Calculated properties

Calculations on thermal ALD MoSi2 (substrate: hexagonal MoSi2(10-11), termination: Si, pulse order: Mo(C6H6)2, SiH3CH3) (doses: 10 Pa for 2 s then 100 Pa for 10 s, with 5 s purges) with a mean-field microkinetic model on optB88-vdW//rev-vdW-DF2 (worse than guessing on published processes) (remark: this model missed its lab check; the model has no sink for the precursor's carbon, so any that stays limits growth; no growth of MoSi2, with solid SiC favoured; that may be false, as this functional puts deposition too far uphill) yield a net areal density of Mo atoms added per cycle at 400 °C of 0.00 atoms/nm² and a net areal density of Si atoms added per cycle at 400 °C of 0.0057 atoms/nm².
Calculations on ABC-type thermal ALD of Mo on Mo(110) (A = MoH2Cp2, B = O2, C = CH3OH) (doses: 10 Pa for 2 s then 100 Pa for 10 s then 100 Pa for 10 s, with 5 s purges) with a mean-field microkinetic model on optB88-vdW//rev-vdW-DF2 (worse than guessing on published processes) (remark: this model missed its lab check; the precursor already loosens a ligand as it lands; the model has no sink for the precursor's carbon, so any that stays limits growth; saturation is unsure, as dense layers rebuild the surface; self-limited growth, with solid MoO2 favoured) yield a net areal density of Mo atoms added per cycle at 300 °C of 0.26 atoms/nm².